crystal  space group  case  functional  remark  result
AcCoC2(1 0 2) surface  Amm2  NSP calculation  r2SCAN  -  surface energy γ 1.12 J/m²
NbFe3Al2  C2/m  -  r2SCAN  -  max. atomic moment 2.29 μ_B; J_s 0.00 T; unsigned degree of spin polarisation at E_F 0.00 %
orthorhombic Gd2TiO5  -  C at an interstitial site (C_i)  r2SCAN  -  C-induced change in net cell magnetic moment (one atom added) 0.00 μ_B
Mg15Hf48FeN16  Fmm2  -  PBEsol  the magnetic order is undecided  max. atomic moment 1.50 μ_B; J_s 0.00 T; unsigned degree of spin polarisation at E_F 0.00 %; energy advantage of parallel spin alignment over the best alternative arrangement -2 meV per magnetic atom
delta′-NbN  P63/mmc  C at an interstitial site (C_i)  r2SCAN  -  C–host binding energy for a single guest atom -5.06 eV; partial atomic volume of a single added C atom 10.9 Å3; C-induced change in net cell magnetic moment (one atom added) 0.00 μ_B
Y3Ag  Pnma  -  r2SCAN  -  ρ 5.34 g cm⁻³; formation energy ΔE_cp relative to the most competing phases 33 meV atom⁻¹; E_coh 3.94 eV atom⁻¹; electronic DOS g(E_F) 0.64 per eV per atom
SnNbO4  C2/c  -  HSE06  -  mean atomic volume 12.7 Å^3/atom
SnSeS  P21/c  -  r2SCAN+rVV10  -  hole polaron level above the VBM 0.70 eV; hole self-trapping energy 0.11 eV
Hf4CN3  R-3m  -  r2SCAN  -  rigidity modulus 182 GPa; Young's modulus (Y) 445 GPa
Fe3Al2Si3  P-1  -  r2SCANh  -  magnetic moment 0.00 μB per atom
La2AlGe2  Immm  -  r2SCAN+rVV10  -  magnetic moment 0.12 μB per atom
ThTiGe3(11-20) surface  P63/mmc  -  r2SCAN  -  work function φ 4.42 eV